DFT results

When N_i in magnesium monoxide (MgO) (N_defect = 1e20 cm^-3, charge state -1, free-carrier scattering omitted) is calculated with HSE06 (partly with r2SCAN force constants) + T-matrix and Boltzmann transport (remark: the same calculation in r2SCAN missed its lab check on dopants that give free carriers; the defect's scattering is probably a little low), the mean phonon-defect scattering rate from the force-constant change alone (2 THz) is 6.7 ns⁻¹, the mean phonon-defect scattering rate from the force-constant change alone (3 THz) is 38 ns⁻¹, the mean phonon-defect scattering rate from the force-constant change alone (4 THz) is 95 ns⁻¹, the mean phonon-defect scattering rate from the force-constant change alone (6 THz) is 200 ns⁻¹, the mean phonon-defect scattering rate from the force-constant change alone (8 THz) is 190 ns⁻¹ and the mean phonon-defect scattering rate from the force-constant change alone (12 THz) is 220 ns⁻¹. We ran PBEsol (partly with r2SCAN force constants) + T-matrix and Boltzmann transport on Ge on Ga's site in alpha-Ga2O3 (R-3c) (charge +1, no free-carrier scattering, 1e20 defects/cm³) (remark: the same calculation in r2SCAN missed its lab check on dopants that give free carriers; the defect's scattering is probably a little low) and found that its mean phonon-defect scattering rate from the force-constant change alone (1.5 THz) is 0.066 ns⁻¹, its mean phonon-defect scattering rate from the force-constant change alone (2 THz) is 0.32 ns⁻¹, its mean phonon-defect scattering rate from the force-constant change alone (3 THz) is 3.9 ns⁻¹, its mean phonon-defect scattering rate from the force-constant change alone (4 THz) is 17 ns⁻¹, its mean phonon-defect scattering rate from the force-constant change alone (6 THz) is 15 ns⁻¹ and its mean phonon-defect scattering rate from the force-constant change alone (8 THz) is 42 ns⁻¹. When Li_i in zinc monoxide (ZnO) (N_defect = 1e20 cm^-3, charge state +1, free-carrier scattering omitted) is calculated with r2SCAN + T-matrix and Boltzmann transport (remark: this method missed its lab check on dopants that give free carriers; the defect's scattering is probably a little low; the longest shear waves are probably too slow), the mean phonon-defect scattering rate from the force-constant change alone (0.5 THz) is 0.016 ns⁻¹ and the mean phonon-defect scattering rate from the force-constant change alone (1 THz) is 0.25 ns⁻¹. When Fe on In's site in ZnInGaO4 (R3m) (ordered model, charge +2, 3 unpaired electrons, no free-carrier scattering, 1e20 defects/cm³) is calculated with r2SCAN + T-matrix and Boltzmann transport (remark: this method missed its lab check on dopants that give free carriers; the defect's scattering is probably a little low; leaves out scattering by the defect's spin or reorientation; the change in the bonds probably reaches beyond the atoms calculated; the real, disordered material conducts heat much less well), the mean phonon-defect scattering rate from the force-constant change alone (0.5 THz) is 0.046 ns⁻¹, the mean phonon-defect scattering rate from the force-constant change alone (1 THz) is 0.60 ns⁻¹, the mean phonon-defect scattering rate from the force-constant change alone (1.5 THz) is 2.9 ns⁻¹, the mean phonon-defect scattering rate from the force-constant change alone (2 THz) is 13 ns⁻¹, the mean phonon-defect scattering rate from the force-constant change alone (3 THz) is 56 ns⁻¹ and the mean phonon-defect scattering rate from the force-constant change alone (4 THz) is 93 ns⁻¹.